First-principles data

r2SCAN meta-GGA predicts that PdPt₂Co₅ (space group R3m) has a lattice constant a of 2.645 Å and a lattice constant c of 50.39 Å.

HISS gives the (001) Pd₃K₂Te₄ surface (space group Fmmm) (13.5 Å slab) a theoretical band gap of 1.15 eV.